Calculated properties

optB88-vdW//rev-vdW-DF2 predicts that the reaction Al(CH3CH(CH2)CH3)(dmap)* → Al(CH3CH(CH2)CH3)* + dmap* on Al/Ni-terminated NiAl(110) (dmap: 1-dimethylamino-2-propoxide) (remark: this method puts whole depositions too far uphill) has a reaction energy at infinite separation of the adsorbed species of 0.89 eV. rev-vdW-DF2//r²SCAN+rVV10 gives the etch step HCl(g) → Cl (on 2 Ru) + H (on 3 Ru) (HCl breaking its H-Cl bond) on clean (10-10) surface of ruthenium (cell area 0.92 nm²) (remark: not checked against measurements; its electronic state is in doubt; r2SCAN+rVV10's magnetism here may be an artefact) a reaction energy ΔEr from the isolated reactants to the product of -2.20 eV.